Simulation summary

formula; symmetry; system; method; result
TiCoGe2; P4/nmm; (100) facet, 5.5 Å thin film; optPBE-vdW; work function 4.43 eV
In5Ga3; Fmmm; -; HSE06; calculated band gap 0.00 eV